NbSb7F40 (P-1, #2), start: r²SCAN | GW (G0W0@r2SCAN) | calculated energy gap: 8.4 eV
La9Al5S21 (P6_3, #173) | DFT-HSE06 | calculated energy gap: 3.3 eV
BaZn2O3 (Cmc2_1, #36) | DFT-HSE06 | calculated energy gap: 3.5 eV
Ba2BiScO6 (Fm-3m, #225) | DFT-HSE06 | calculated energy gap: 3.5 eV
Cu10Sn3 (P63/m) | DFT-PBEsol | calculated energy gap: 0.0 eV
Ta3Cr8Al (P3m1, #156) | revTPSS | calculated energy gap: 0.0 eV
Ho2SiBr2 (R-3m, #166) | r2SCAN+D4 (remark: 4f levels left out) | calculated energy gap: 0.2 eV
BaSr4O5 (R-3m) | DFT-HSE06 | calculated energy gap: 4.2 eV
MoCrB2 (Amm2, #38) | DFT-r2SCAN | calculated energy gap: 0.0 eV
Li8LaMg48Sc7O64 (I4/mmm, #139) | DFT-HSE06 | calculated energy gap: 6.2 eV
Rb3(O2)2F (Immm) | DFT-r2SCAN | calculated energy gap: 0.4 eV
Ba3Pb2S7 (P2_1/c, #14) | DFT-HSE06 | calculated energy gap: 2.1 eV